Computed values

wurtzite AlN, Pt(Al) defect, spin-polarized, total moment 2 μB at charge state +1 and 3 μB at charge state 0
functional: DD-r2SCAN
remark: such values missed their lab check
emission FWHM at 0 K for electron capture in charge state +1: 0.48 eV
0 K emission peak width (FWHM) for capture of a VBM hole by the 0 charge state: 0.43 eV

beta-Si3N4 (P63/m), Hf on Si's site next to interstitial O, net spin 1 μB at charge -1 and 0 μB at charge -2, in a metastable form at charge -1
functional: DD-r2SCAN
remark: one charge is never the lowest (negative U); such values missed their lab check
emission FWHM at 0 K for electron capture in charge state -1: 0.65 eV
0 K emission peak width (FWHM) for capture of a VBM hole by the -2 charge state: 0.62 eV

HfZrO4 (Pc), W on Hf's site next to interstitial H, net spin 1 μB at charge +2 and 2 μB at charge +1, in a metastable form at charge +1
functional: HISS
remark: the pair isn't bound at some charges; such values missed their lab check
emission FWHM at 0 K for electron capture in charge state +2: 0.58 eV

4H-SiC, Si(C)-F(i) pair, quasi-cubic (k) C site, total magnetic moment 1 μB for q = +2 and 0 μB for q = +1, metastable configuration for q = +2
functional: r²SCAN
remark: one charge is never the lowest (negative U); one charge would lose its carrier to a band; such values missed their lab check
emission FWHM at 0 K for electron capture in charge state +2: 0.35 eV